## gaseous ZrCl2(OMe), name: dichloro(methoxo)zirconium
ωB97M-V//ωB97X-D3(BJ) results
Zr 4d share of the extra electron's orbital in the relaxed anion: 58 %
Zr 5s share of the extra electron's orbital in the relaxed anion: 38 %
root-mean-square radius of the extra electron's orbital in the relaxed anion: 2.0 Å

## gaseous ZrMeF3, name: trifluoro(methyl)zirconium
ωB97M-V//ωB97X-D3(BJ) results
Zr 4d share of the extra electron's orbital in the relaxed anion: 63 %
Zr 5s share of the extra electron's orbital in the relaxed anion: 26 %
F 2p share of the extra electron's orbital in the relaxed anion: 4 %
share of the extra electron's orbital in the relaxed anion that lies outside the free atoms' occupied shells: 5 %
root-mean-square radius of the extra electron's orbital in the relaxed anion: 1.8 Å

## gaseous ZrCp(NMe2), name: (cyclopentadienyl)(dimethylamido)zirconium
ωB97M-V//ωB97X-D3(BJ) results
remark: a ground state's spin is unsure
Zr 4d share of the extra electron's orbital in the relaxed anion: 67 %
C 2p share of the extra electron's orbital in the relaxed anion: 11 %
Zr 5s share of the extra electron's orbital in the relaxed anion: 9 %
share of the extra electron's orbital in the relaxed anion that lies outside the free atoms' occupied shells: 12 %
root-mean-square radius of the extra electron's orbital in the relaxed anion: 2.2 Å

## gaseous ZrCl3(NCO), name: trichloro(isocyanato)zirconium
ωB97M-V//ωB97X-D3(BJ) results
Zr 4d share of the extra electron's orbital in the relaxed anion: 70 %
Cl 3p share of the extra electron's orbital in the relaxed anion: 10 %
Zr 5s share of the extra electron's orbital in the relaxed anion: 8 %
share of the extra electron's orbital in the relaxed anion that lies outside the free atoms' occupied shells: 7 %
root-mean-square radius of the extra electron's orbital in the relaxed anion: 1.7 Å

## gaseous Zr(NH2)3, name: triamidozirconium
ωB97M-V//ωB97X-D3(BJ) results
Zr 4d share of the extra electron's orbital in the relaxed anion: 43 %
Zr 5s share of the extra electron's orbital in the relaxed anion: 42 %
share of the extra electron's orbital in the relaxed anion that lies outside the free atoms' occupied shells: 10 %
root-mean-square radius of the extra electron's orbital in the relaxed anion: 2.6 Å

## gaseous ZrCl4(OH2), name: aquatetrachlorozirconium
ωB97M-V//ωB97X-D3(BJ) results
Zr 4d share of the extra electron's orbital in the relaxed anion: 73 %
Cl 3p share of the extra electron's orbital in the relaxed anion: 14 %
share of the extra electron's orbital in the relaxed anion that lies outside the free atoms' occupied shells: 9 %
root-mean-square radius of the extra electron's orbital in the relaxed anion: 1.6 Å

## gaseous ZrCl3Br, name: bromotrichlorozirconium
ωB97M-V//ωB97X-D3(BJ) results
Zr 4d share of the extra electron's orbital in the relaxed anion: 70 %
Cl 3p share of the extra electron's orbital in the relaxed anion: 11 %
Zr 5s share of the extra electron's orbital in the relaxed anion: 6 %
Br 4p share of the extra electron's orbital in the relaxed anion: 4 %
share of the extra electron's orbital in the relaxed anion that lies outside the free atoms' occupied shells: 8 %
root-mean-square radius of the extra electron's orbital in the relaxed anion: 1.6 Å

## gaseous ZrF3(NH2), name: amidotrifluorozirconium
ωB97M-V//ωB97X-D3(BJ) results
Zr 4d share of the extra electron's orbital in the relaxed anion: 54 %
Zr 5s share of the extra electron's orbital in the relaxed anion: 34 %
share of the extra electron's orbital in the relaxed anion that lies outside the free atoms' occupied shells: 6 %
root-mean-square radius of the extra electron's orbital in the relaxed anion: 1.9 Å